{"compound": "α-tungsten diphosphide", "system": "Rh_W center, 1 out of 12", "method": "HSE06", "ΔE_sub [eV]": 0.1}
{"compound": "In3AlP2As2", "space_group": "No. 156", "system": "neutral Al_i center, calculated in a cell of 32 atoms", "method": "HSE06", "remark": "doubtful", "total spin moment per cell [μ_B]": 0.000, "maximum atom-resolved spin moment [μ_B]": 0.000}
{"compound": "BaPtSi3", "space_group": "No. 107", "system": "Pd_Pt center, 1 out of 5", "method": "AM05", "D(E) averaged from about 0.4 eV below to about 0.4 eV above EF [states/eV per atom]": 0.330}
{"compound": "ScPtGa", "space_group": "No. 187", "system": "Nb_Sc center, 1 out of 12", "method": "HSE06", "remark": "doubtful: the cells may differ in a second way, such as a distortion that only some of them made, so their differences needn't come from the stated change", "ΔE_sub [eV]": 1.3}
{"compound": "Ru2AgCu3(010) slab", "space_group": "No. 38", "system": "3.8-Å-thick slab", "method": "r2SCAN", "work function φ [eV]": 4.4}
{"compound": "Zr5Fe4Co", "space_group": "No. 123", "method": "r2SCAN+rVV10", "D(E) averaged from about 0.2 eV below to about 0.2 eV above EF [states/eV per atom]": 0.797, "spin polarization near the Fermi level [%]": -23.55, "maximum atom-resolved spin moment [μ_B]": 1.836}
{"compound": "YScAlInN4", "space_group": "No. 8", "method": "r2SCAN", "calculated largest Eg near the Fermi energy [eV]": 1.730, "calculated HOMO-LUMO energy gap ΔEHL [eV]": 1.730}
{"compound": "YRh5SnP2", "space_group": "P4/mmm", "system": "Ga substituting for Sn, 1 in 4", "method": "SevenNet-0 (machine-learned potential)", "ΔE_sub [eV]": 0.1}
{"compound": "HfPdAgAl(110) slab", "space_group": "No. 216", "system": "9.1-Å-thick slab", "method": "r2SCAN+D3(BJ)-ATM+SOC", "remark": "doubtful: it includes the strain energy of another functional's geometry", "surface energy per unit area [J m⁻²]": 1.7}
{"compound": "Sr9YAg4Zn2", "space_group": "No. 1", "system": "closely spaced dopants", "method": "r2SCAN+SOC", "D(E) averaged from about 0.4 eV below to about 0.4 eV above EF [states/eV per atom]": 0.815}
{"compound": "NbSeSI2", "space_group": "No. 2", "system": "two-dimensional crystal, 1L", "method": "rVV10", "ionization potential (IP) [eV]": 5.3}
{"compound": "manganese mononitride(100) slab", "space_group": "No. 87", "system": "11.1-Å-thick slab", "method": "r2SCAN", "remark": "doubtful", "magnetic moment per atom [Bohr magnetons per atom]": 0.8}
{"compound": "La3NiSi3", "space_group": "No. 44", "method": "PBEsol", "formation energy from the elements [eV/atom]": -0.8}
{"compound": "GaAl4N5", "space_group": "No. 87", "method": "HSE06", "calculated smallest valence-to-conduction band gap at the same k-point [eV]": 5.328}
{"compound": "Mn2Rh2CoIrSi2", "space_group": "No. 115", "method": "r2SCAN", "D(E) averaged from about 0.4 eV below to about 0.4 eV above EF [states/eV per atom]": 0.234, "spin polarization near the Fermi level [%]": 90.34, "maximum atom-resolved spin moment [μ_B]": 3.720, "mixing enthalpy with respect to F-43m MnRhCoSi and F-43m MnRhIrSi [meV per atom]": -2.157}
{"compound": "V9Se8", "space_group": "No. 1", "system": "Bi_Se center (site 2 of 8), 1 out of 16", "method": "r2SCAN+SOC", "remark": "doubtful: it includes the strain energy of another functional's geometry", "ΔE_sub [eV]": 2.5}
{"compound": "Ga4Al3AsSb6", "space_group": "No. 1", "system": "neutral Vac_Ga center (site 4 of 4), calculated in a cell of 42 atoms", "method": "r2SCAN", "remark": "doubtful: the moment doesn't fit the electron count, so bands are partly filled on this k-mesh", "total spin moment per cell [μ_B]": 1.217, "maximum atom-resolved spin moment [μ_B]": 0.139}
{"compound": "YRh2Zn3", "space_group": "P6/mmm", "method": "WC", "D(E) averaged from about 0.4 eV below to about 0.4 eV above EF [states/eV per atom]": 0.654}
{"compound": "Pb3Cd4S5Se2", "space_group": "No. 1", "system": "Sn_Pb center (site 3 of 3), 1 out of 6", "method": "HSE06", "calculated largest Eg near the Fermi energy [eV]": 1.276, "calculated HOMO-LUMO energy gap ΔEHL [eV]": 1.276}
{"compound": "AgNb3O8", "space_group": "No. 8", "system": "P_O center (site 7 of 8), 1 out of 24", "method": "PBEsol", "ΔE_sub [eV]": 5.8}
{"compound": "Ti4Mo", "space_group": "No. 2", "method": "PBEsol", "D(E) averaged from about 0.4 eV below to about 0.4 eV above EF [states/eV per atom]": 1.518}
{"compound": "HfCoAl2", "space_group": "No. 123", "system": "Zr_Hf center, 1 out of 8", "method": "PBEsol", "remark": "doubtful", "spin polarization near the Fermi level [%]": -1.08, "total spin moment per cell [μ_B]": 2.23}
{"compound": "Ga2AlPAs2", "space_group": "No. 5", "system": "Ge_Ga center (next to 3 As and 1 P), 1 out of 12", "method": "r2SCAN+SOC", "remark": "doubtful: it includes the strain energy of another functional's geometry", "ΔE_sub [eV]": 1.7}
{"compound": "In2Ga2PSb3", "space_group": "P3m1", "system": "(11-20) surface, 6.5 Å film", "method": "r2SCAN", "ionization potential (IP) [eV]": 5.2}